[r2SCAN] tetragonal Ca2Zn4GaSi3 in P-4m2, No. 115: plasma energy ħω_p = 4.41 eV, RMS Fermi velocity = 8.35 ×10⁵ m/s, ρ·λ = 24.3 ×10⁻¹⁶ Ω m², minimum plasma energy ħω_p = 1.62 eV, largest principal value of ωp = 5.28 eV, product of resistivity and electron mean free path along the most favourable axis = 17.5 ×10⁻¹⁶ Ω m²
[r2SCAN] Co3Ni in R-3m: plasma energy ħω_p = 7.18 eV, RMS Fermi velocity = 5.15 ×10⁵ m/s, ρ·λ = 6.42 ×10⁻¹⁶ Ω m², minimum plasma energy ħω_p = 6.49 eV, largest principal value of ωp = 7.50 eV, product of resistivity and electron mean free path along the most favourable axis = 5.52 ×10⁻¹⁶ Ω m²
[r2SCAN] orthorhombic Ca2AgGe2Si in Fmmm, No. 69: plasma energy ħω_p = 1.94 eV, RMS Fermi velocity = 4.58 ×10⁵ m/s, ρ·λ = 62.9 ×10⁻¹⁶ Ω m², minimum plasma energy ħω_p = 1.54 eV, largest principal value of ωp = 2.27 eV, product of resistivity and electron mean free path along the most favourable axis = 47.5 ×10⁻¹⁶ Ω m²
[r²SCAN+rVV10] tetragonal GaSiTe4 in I-4, No. 82: plasma energy ħω_p = 2.64 eV, RMS Fermi velocity = 2.86 ×10⁵ m/s, ρ·λ = 22.5 ×10⁻¹⁶ Ω m², minimum plasma energy ħω_p = 2.54 eV, largest principal value of ωp = 2.83 eV, product of resistivity and electron mean free path along the most favourable axis = 19.9 ×10⁻¹⁶ Ω m²
[r2SCAN] ThPt2Si2 in P4/nmm: plasma energy ħω_p = 4.06 eV, RMS Fermi velocity = 6.19 ×10⁵ m/s, ρ·λ = 19.0 ×10⁻¹⁶ Ω m², minimum plasma energy ħω_p = 2.27 eV, largest principal value of ωp = 4.71 eV, product of resistivity and electron mean free path along the most favourable axis = 14.1 ×10⁻¹⁶ Ω m²
[r2SCAN] Rh2Ga2Ge in P-3m1: plasma energy ħω_p = 5.76 eV, RMS Fermi velocity = 6.68 ×10⁵ m/s, ρ·λ = 10.1 ×10⁻¹⁶ Ω m², minimum plasma energy ħω_p = 4.77 eV, largest principal value of ωp = 6.20 eV, product of resistivity and electron mean free path along the most favourable axis = 8.94 ×10⁻¹⁶ Ω m²
[r2SCAN] tetragonal NbPt6Ag in P4/mmm, No. 123: plasma energy ħω_p = 4.52 eV, RMS Fermi velocity = 3.97 ×10⁵ m/s, ρ·λ = 10.7 ×10⁻¹⁶ Ω m², minimum plasma energy ħω_p = 3.79 eV, largest principal value of ωp = 4.84 eV, product of resistivity and electron mean free path along the most favourable axis = 9.74 ×10⁻¹⁶ Ω m²
[r2SCAN] tetragonal Ti5Si3 in I4/mcm, No. 140: plasma energy ħω_p = 2.18 eV, RMS Fermi velocity = 1.97 ×10⁵ m/s, ρ·λ = 23.0 ×10⁻¹⁶ Ω m², minimum plasma energy ħω_p = 1.46 eV, largest principal value of ωp = 2.47 eV, product of resistivity and electron mean free path along the most favourable axis = 18.3 ×10⁻¹⁶ Ω m²
[r2SCAN] Ba2Ir3Al9 in Cmcm: plasma energy ħω_p = 3.00 eV, RMS Fermi velocity = 4.96 ×10⁵ m/s, ρ·λ = 28.4 ×10⁻¹⁶ Ω m², minimum plasma energy ħω_p = 1.18 eV, largest principal value of ωp = 3.61 eV, product of resistivity and electron mean free path along the most favourable axis = 19.5 ×10⁻¹⁶ Ω m²
[r2SCAN] tetragonal ZnGaAl6 in P4/mmm, No. 123: plasma energy ħω_p = 11.09 eV, RMS Fermi velocity = 15.1 ×10⁵ m/s, ρ·λ = 6.29 ×10⁻¹⁶ Ω m², minimum plasma energy ħω_p = 10.94 eV, largest principal value of ωp = 11.17 eV, product of resistivity and electron mean free path along the most favourable axis = 6.18 ×10⁻¹⁶ Ω m²
[r2SCAN] monoclinic Ti5Ta5Mo2 in C2/m, No. 12: plasma energy ħω_p = 3.80 eV, RMS Fermi velocity = 2.86 ×10⁵ m/s, ρ·λ = 10.7 ×10⁻¹⁶ Ω m², minimum plasma energy ħω_p = 3.54 eV, largest principal value of ωp = 4.09 eV, product of resistivity and electron mean free path along the most favourable axis = 9.19 ×10⁻¹⁶ Ω m²
[r2SCAN] cubic MoFe4Ir in F-43m, No. 216: plasma energy ħω_p = 3.49 eV, RMS Fermi velocity = 2.81 ×10⁵ m/s, ρ·λ = 12.3 ×10⁻¹⁶ Ω m², charge-current spin polarization Pj = 6 %
[r2SCAN] Sr2RhGa7 in P-4m2: plasma energy ħω_p = 4.58 eV, RMS Fermi velocity = 6.30 ×10⁵ m/s, ρ·λ = 16.0 ×10⁻¹⁶ Ω m², minimum plasma energy ħω_p = 3.56 eV, largest principal value of ωp = 5.02 eV, product of resistivity and electron mean free path along the most favourable axis = 13.7 ×10⁻¹⁶ Ω m²
[r2SCAN] tetragonal La5Mg4Ga in P4/mmm, No. 123: plasma energy ħω_p = 2.38 eV, RMS Fermi velocity = 2.92 ×10⁵ m/s, ρ·λ = 28.5 ×10⁻¹⁶ Ω m², minimum plasma energy ħω_p = 1.43 eV, largest principal value of ωp = 2.73 eV, product of resistivity and electron mean free path along the most favourable axis = 22.1 ×10⁻¹⁶ Ω m²
[r2SCAN] tetragonal BaPd2SnP in P4/nmm, No. 129: plasma energy ħω_p = 4.50 eV, RMS Fermi velocity = 5.57 ×10⁵ m/s, ρ·λ = 14.1 ×10⁻¹⁶ Ω m², minimum plasma energy ħω_p = 3.47 eV, largest principal value of ωp = 4.94 eV, product of resistivity and electron mean free path along the most favourable axis = 11.9 ×10⁻¹⁶ Ω m²
[r2SCAN] rhombohedral LaRhPt2Ga4 in R-3m, No. 166: plasma energy ħω_p = 4.43 eV, RMS Fermi velocity = 6.53 ×10⁵ m/s, ρ·λ = 17.1 ×10⁻¹⁶ Ω m², minimum plasma energy ħω_p = 2.69 eV, largest principal value of ωp = 5.08 eV, product of resistivity and electron mean free path along the most favourable axis = 13.4 ×10⁻¹⁶ Ω m²
[r2SCAN] tetragonal La5Sc4Ge4 in I4/m, No. 87: plasma energy ħω_p = 1.71 eV, RMS Fermi velocity = 2.07 ×10⁵ m/s, ρ·λ = 40.6 ×10⁻¹⁶ Ω m², minimum plasma energy ħω_p = 1.13 eV, largest principal value of ωp = 2.49 eV, product of resistivity and electron mean free path along the most favourable axis = 21.7 ×10⁻¹⁶ Ω m²
[r2SCAN] tetragonal La2Rh4Sn3Ge in P-4m2, No. 115: plasma energy ħω_p = 3.83 eV, RMS Fermi velocity = 4.43 ×10⁵ m/s, ρ·λ = 15.7 ×10⁻¹⁶ Ω m², minimum plasma energy ħω_p = 2.31 eV, largest principal value of ωp = 4.40 eV, product of resistivity and electron mean free path along the most favourable axis = 12.0 ×10⁻¹⁶ Ω m²
[r²SCAN+rVV10] tetragonal Sr8InBi5 in I-4, No. 82: plasma energy ħω_p = 1.14 eV, RMS Fermi velocity = 2.26 ×10⁵ m/s, ρ·λ = 99.0 ×10⁻¹⁶ Ω m², minimum plasma energy ħω_p = 1.04 eV, largest principal value of ωp = 1.19 eV, product of resistivity and electron mean free path along the most favourable axis = 91.6 ×10⁻¹⁶ Ω m²
[r2SCAN] monoclinic Ca3In4Al2 in C2/m, No. 12: plasma energy ħω_p = 3.16 eV, RMS Fermi velocity = 4.90 ×10⁵ m/s, ρ·λ = 26.8 ×10⁻¹⁶ Ω m², minimum plasma energy ħω_p = 2.64 eV, largest principal value of ωp = 3.75 eV, product of resistivity and electron mean free path along the most favourable axis = 20.5 ×10⁻¹⁶ Ω m²
[r²SCAN+rVV10] rhombohedral NbS2 in R-3m, No. 166: plasma energy ħω_p = 4.20 eV, RMS Fermi velocity = 4.68 ×10⁵ m/s, ρ·λ = 14.1 ×10⁻¹⁶ Ω m², minimum plasma energy ħω_p = 1.64 eV, largest principal value of ωp = 5.02 eV, product of resistivity and electron mean free path along the most favourable axis = 10.1 ×10⁻¹⁶ Ω m²
[r2SCAN] orthorhombic La2Co5Ga4 in Fmmm, No. 69: plasma energy ħω_p = 2.37 eV, RMS Fermi velocity = 3.36 ×10⁵ m/s, ρ·λ = 31.9 ×10⁻¹⁶ Ω m², minimum plasma energy ħω_p = 2.21 eV, largest principal value of ωp = 2.55 eV, product of resistivity and electron mean free path along the most favourable axis = 28.7 ×10⁻¹⁶ Ω m²
[r2SCAN] hexagonal CaMgZn in P-62m, No. 189: plasma energy ħω_p = 4.97 eV, RMS Fermi velocity = 5.64 ×10⁵ m/s, ρ·λ = 12.6 ×10⁻¹⁶ Ω m², minimum plasma energy ħω_p = 4.66 eV, largest principal value of ωp = 5.54 eV, product of resistivity and electron mean free path along the most favourable axis = 10.4 ×10⁻¹⁶ Ω m²
[r2SCAN] hexagonal Y5Ge3O in P63/mcm, No. 193: plasma energy ħω_p = 1.70 eV, RMS Fermi velocity = 2.67 ×10⁵ m/s, ρ·λ = 47.5 ×10⁻¹⁶ Ω m², minimum plasma energy ħω_p = 1.64 eV, largest principal value of ωp = 1.80 eV, product of resistivity and electron mean free path along the most favourable axis = 35.1 ×10⁻¹⁶ Ω m²
[r2SCAN] tetragonal YZr4Zn5 in P4/mmm, No. 123: plasma energy ħω_p = 2.14 eV, RMS Fermi velocity = 2.82 ×10⁵ m/s, ρ·λ = 33.4 ×10⁻¹⁶ Ω m², minimum plasma energy ħω_p = 1.44 eV, largest principal value of ωp = 2.42 eV, product of resistivity and electron mean free path along the most favourable axis = 26.8 ×10⁻¹⁶ Ω m²
[r2SCAN] tetragonal Mg2CoRh5B2 in P4/mbm, No. 127: plasma energy ħω_p = 4.08 eV, RMS Fermi velocity = 4.35 ×10⁵ m/s, ρ·λ = 14.9 ×10⁻¹⁶ Ω m², minimum plasma energy ħω_p = 2.70 eV, largest principal value of ωp = 5.94 eV, product of resistivity and electron mean free path along the most favourable axis = 7.29 ×10⁻¹⁶ Ω m²
[r2SCAN] Ti2CSe in R3m: plasma energy ħω_p = 2.05 eV, RMS Fermi velocity = 3.53 ×10⁵ m/s, ρ·λ = 42.8 ×10⁻¹⁶ Ω m², minimum plasma energy ħω_p = 1.70 eV, largest principal value of ωp = 2.21 eV, product of resistivity and electron mean free path along the most favourable axis = 37.2 ×10⁻¹⁶ Ω m²
[r2SCAN] cubic ScNiCuGa in F-43m, No. 216: plasma energy ħω_p = 4.83 eV, RMS Fermi velocity = 4.79 ×10⁵ m/s, ρ·λ = 10.6 ×10⁻¹⁶ Ω m²
[r2SCAN] monoclinic Ba2Fe3B5 in C2, No. 5: plasma energy ħω_p = 1.38 eV, RMS Fermi velocity = 1.61 ×10⁵ m/s, ρ·λ = 44.5 ×10⁻¹⁶ Ω m², minimum plasma energy ħω_p = 1.24 eV, largest principal value of ωp = 1.53 eV, product of resistivity and electron mean free path along the most favourable axis = 37.2 ×10⁻¹⁶ Ω m²
[r²SCAN+rVV10] tetragonal La2MgCoTe in P4/mmm, No. 123: plasma energy ħω_p = 3.56 eV, RMS Fermi velocity = 5.32 ×10⁵ m/s, ρ·λ = 22.4 ×10⁻¹⁶ Ω m², minimum plasma energy ħω_p = 3.49 eV, largest principal value of ωp = 3.59 eV, product of resistivity and electron mean free path along the most favourable axis = 20.2 ×10⁻¹⁶ Ω m²
[r2SCAN] Ni2MnSe4 in C2/m: plasma energy ħω_p = 2.40 eV, RMS Fermi velocity = 2.89 ×10⁵ m/s, ρ·λ = 26.4 ×10⁻¹⁶ Ω m², minimum plasma energy ħω_p = 1.96 eV, largest principal value of ωp = 2.72 eV, product of resistivity and electron mean free path along the most favourable axis = 20.5 ×10⁻¹⁶ Ω m²
[r2SCAN] orthorhombic Ca3Mg2Cu in Cmcm, No. 63: plasma energy ħω_p = 3.72 eV, RMS Fermi velocity = 4.87 ×10⁵ m/s, ρ·λ = 18.5 ×10⁻¹⁶ Ω m², minimum plasma energy ħω_p = 3.34 eV, largest principal value of ωp = 3.95 eV, product of resistivity and electron mean free path along the most favourable axis = 16.1 ×10⁻¹⁶ Ω m²